DFT results

Ni<sub>3</sub>GeTe<sub>4</sub> (space group I-42m); r2SCAN; ΔH<sub>f</sub> -0.1 eV/atom
K3In2Br5 (space group I4/mmm), -2.4% biaxial strain in the (100) plane; HSE06; theoretical minimum direct energy gap 2.225 eV
chalcopyrite CdSiAs2 (space group I-42d), +2% uniaxial strain along [001]; HSE06; CBM effective mass 0.08 mₑ
Cd<sub>4</sub>S<sub>2</sub>SeTe (space group C2); HSE06; energy relative to the ordered P-4m2 structure -4.839 meV/atom